DFT results

According to optPBE-vdW, Cu substituting for Au in Ba2Pd4AuGe3 (P-4m2) (1 in 4) (remark: doubtful: it includes the strain energy of another functional's geometry) has a substitutional energy of 0.39 eV.
According to HSE06, a neutral O vacancy (site 2 of 4) in CaB2O4 (P1) (28-atom cell) has a computed maximum gap around the Fermi energy of 5.714 eV and a computed E$_{gap}$ (HOMO-LUMO) of 5.714 eV.
According to r²SCAN+D3(BJ)-ATM, the (0001) surface of Pt2Cu (P63/mmc) (13.2 Å film) (remark: doubtful) has a density of states within about 0.2 eV of the Fermi energy of 0.937 states/eV per atom.
At the r²SCAN+D3(BJ)+SOC level, IrPd$_3$Ca$_6$Sr$_4$ (P1) (remark: doubtful: it includes the strain energy of another functional's geometry) shows an enthalpy of formation of -0.37 eV atom⁻¹.